Calculated properties

| Formula | Symmetry | System | measured | Method | Result |
|---|---|---|---|---|---|
| cristobalite-type BPO4 | I-4 | - | - | derived from r2SCAN and from AFQMC on cohesion (with the RPA's size correction) | AFQMC cohesive energy density 0.565 eV/Å³ |
| TaNbO2N2 | P-1 | - | - | r2SCANh | calculated direct band gap 3.00 eV; calculated density 8.71 g/cm3; energy above the lowest-energy combination of other phases 0 meV/atom |
| Li2Tl2HfSe4 | P4_2/nnm | - | - | r2SCAN+rVV10 | calculated bandgap energy 2.1 eV |
| BrCl | Cmcm | - | - | HSEsol | magnetic moment 0.0 μ_B/atom |
| rhombohedral LaFeO3 | - | transition: Néel | LaFeO3 (Pnma): Curie-Weiss temperature -2000 K (very approximate, Curie-Weiss law poorly obeyed) | r2SCAN+U fit to orders | Curie-Weiss temperature from energy mapping -1078 K; magnon bandwidth from energy mapping 95 meV; magnon velocity from energy mapping 32.4 km/s |
| LiRh6P4 | P-6m2 | - | - | r2SCAN meta-GGA | calculated density 8.32 g/cm3; energy of cohesion 5.16 eV per atom; DOS at EF 0.39 per eV per atom |
| CoMnCrO4 | Imma | - | - | r2SCAN+U | largest local moment 3.42 Bohr magnetons; μ_0M_s 0.63 T; energy by which FM order is favored over the best competing order -54 meV per magnetic atom |
| Li3SbO4 | P2/c | - | - | HSE06 hybrid DFT | calculated bandgap energy 5.2 eV |
| Ag2CuZrF8 | P-1 | - | - | r2SCAN meta-GGA | calculated density 5.12 g/cm3; energy of cohesion 4.37 eV per atom |
| K2Na3TlO4 | Ibam | - | - | r2SCAN meta-GGA | magnetic moment 0.0 μ_B/atom |
| SiC | Cmc21 | - | SiC (phase not stated): density 3.16 g/cm³, cohesive energy 1185 kJ/mol | DFT (PBE) | calculated density 3.12 g/cm3; energy above the lowest-energy combination of other phases 43 meV/atom; energy of cohesion 6.37 eV per atom |
| RbLiFeTe2 | I-4m2 | - | - | r2SCAN meta-GGA | average volume per atom 30 Å3/atom |